Calculated properties

When cubic Zr31MoN32 [Pm-3m] is calculated with DFT-r2SCAN, the modulus of elasticity in shear is 158 GPa and the Young's modulus is 396 GPa.

We ran r²SCAN+rVV10 on orthorhombic PrGeBi [Cmcm] and found that its modulus of elasticity in shear is 41 GPa and its Young's modulus is 103 GPa.

When monoclinic Nb2OF8 [P2/c] is calculated with DFT-r2SCAN, the modulus of elasticity in shear is 5 GPa and the Young's modulus is 14 GPa.

We ran DFT-r2SCAN on BaZnOSe [Cmcm] and found that its modulus of elasticity in shear is 35 GPa and its Young's modulus is 88 GPa.

When orthorhombic Ti3Mn [Immm] is calculated with DFT-r2SCAN, the modulus of elasticity in shear is 74 GPa and the Young's modulus is 190 GPa.

We ran DFT-r2SCAN on B33 HfPt [Cmcm] and found that its modulus of elasticity in shear is 63 GPa and its Young's modulus is 169 GPa.

We ran r²SCAN+rVV10 on CsOsRe2Se4Cl3 [Cc] and found that its modulus of elasticity in shear is 7 GPa and its Young's modulus is 20 GPa.

When PtSe4 [P21/c] is calculated with r²SCAN+rVV10, the modulus of elasticity in shear is 20 GPa and the Young's modulus is 51 GPa.

When Zr2Ta2C3 [R-3m] is calculated with DFT-r2SCAN, the modulus of elasticity in shear is 170 GPa and the Young's modulus is 413 GPa.

When inverse perovskite Sr3PbO is calculated with DFT-r2SCAN, the modulus of elasticity in shear is 39 GPa and the Young's modulus is 92 GPa.

We ran DFT (LDA) on monoclinic Ti2Mo2C3 [C2/m] and found that its modulus of elasticity in shear is 170 GPa and its Young's modulus is 418 GPa.

When triclinic K3In2Te4 [P1] is calculated with r²SCAN+rVV10, the modulus of elasticity in shear is 6 GPa and the Young's modulus is 16 GPa.

We ran DFT-r2SCAN on NpTi2O6 [C2/m] and found that its modulus of elasticity in shear is 71 GPa and its Young's modulus is 185 GPa.

We ran DFT-r2SCAN on trigonal Sc3Pt2 [P-3m1] and found that its modulus of elasticity in shear is 49 GPa and its Young's modulus is 128 GPa.

When cubic HgFe2O4 [Fd-3m] is calculated with r²SCAN+U+rVV10, the modulus of elasticity in shear is 42 GPa and the Young's modulus is 116 GPa.

We ran DFT-r2SCAN on orthorhombic GaO [Imm2] and found that its modulus of elasticity in shear is 44 GPa and its Young's modulus is 110 GPa.